DFT (PBEsol) predicts that YInN in #156 (2 + 2 superlattice) has a ΔHf of -0.69 eV/atom.